DFT results

YMnPb (space group P63/mmc); HISS; density of states N(E) averaged over approximately E_F ± 0.2 eV: 0.439 states/eV per atom; spin polarization around the Fermi energy: -31.46 %; largest single-site spin moment (m_max): 4.676 μ_B
TiCo4Ge3 (space group I4/mmm); DFT-r2SCAN; density of states N(E) averaged over approximately E_F ± 0.2 eV: 0.246 states/eV per atom; spin polarization around the Fermi energy: 72.86 %; largest single-site spin moment (m_max): 1.082 μ_B